Simulation summary

LAK on r²SCAN geometries run on amorphous Ga-Zn oxide (Ga:Zn = 2:1), O atom (bonded to 2 Ga and 2 Zn at 1.86 to 2.49 Å), defect-free, quenched sample 2 (remark: such values missed their lab check; a learned potential made the glass) finished: quadrupole coupling C_Q of ¹⁷O = 5.25 MHz